r2SCAN meta-GGA predicts that LaLu3Ag4O4 in I4mm (remark: doubtful: the cell and its end members may not have kept one structure) has an energy of mixing from LaAgO and LuAgO in the P4/nmm structure of 11.58 meV/atom.